Computed values

Within r2SCAN with semicore states, an O atom (bonded to 3 In at 2.06 to 2.10 Å) in a-InGaZnO4 at a low density of 4.75 g/cm³ (defect-free, quenched sample 1) (remark: such values missed their lab check; a learned potential made the glass) is found to have a quadrupole coupling C_Q of ¹⁷O of 3.84 MHz.